Computed values

Crystal, Space group, Theory, Remark, Enthalpy of mixing ΔH_mix from the Fd-3m end members Mg2PbO4 and Mg2SnO4 [meV/atom]
Mg4SnPbO8, F-43m, DFT-r2SCAN, doubtful: it includes the strain energy of another functional's geometry, 3.870